We ran HSE06 on a near-interfacial H_i defect in the SiO₂-on-4H-SiC(11̄00) structure (2.0 Å into the 4H-SiC from interface 1, bonded to 1 C + 1 Si at charge +1, bonded to 1 C at charge -1) (remark: one site in one model) and found that its net spin moment, q = -1 is 0.00 Bohr magnetons, its nearest-neighbour distance of the H atom (H–C), q = -1 is 1.105 Å and its IAO partial charge on H (charge state -1) is 0.13 e.
We ran HSE06 on V_O near the interfaces of a HfO₂/SiO₂ bilayer on Si(110) (amorphous HfO₂ side of the first SiO₂/HfO₂ boundary, interface 2, depth 1.5 Å, site coordinated to 3 Hf) (remark: one site in one model) and found that its net spin moment, q = 0 is 0.00 Bohr magnetons and its d(Hf–Hf), shortest across the vacancy in the 0 charge state is 3.07 Å.